formula; space group; system; functional; remark; total magnetic moment per atom [μ_B/atom]
CdGd3O; R-3m; -; LDA+U+SOC; -; 0.00
FeZnPb2O6; R3; +3% uniaxial strain along [0001], other dimensions held; SOGGA; -; 0.41
FeRh₄; R3̄m, #166; under an applied pressure of 8 GPa; DFT-r2SCAN; -; 0.66
S₃V; P1̄, #2; +4.5% shear deformation between [100] and [010]; r2SCAN+D3(BJ); -; 0.00
Al₃CoIr₈Ti₄; P4/mmm, #123; under an applied pressure of 8 GPa; DFT-PBEsol; -; 0.15
Al₂Co₃Cu₃; Amm2, #38; +0.75% biaxial strain parallel to (001); DFT-PBEsol; doubtful; 0.29
AlCoCuRu; P4mm, #99; -; LDA (VWN); -; 0.31
CoP₂U; P4/nmm, #129; +2% uniaxial deformation along [001]; MGGAC; -; 0.63
CrGeIr₂; Fm3̄m, #225; -; DFT-HSE06; -; 1.01
C₁₄H₂₀CuF₁₂N₂O₂; P2/c, #13; under an applied pressure of 1.5 GPa; rev-vdW-DF2+U; -; 0.02
VAg8; I4/mmm; spins alternating (110) planes; DFT-r2SCAN; -; 0.00
Pd5Mn; Cmmm; -; DFT-PBEsol; -; 0.81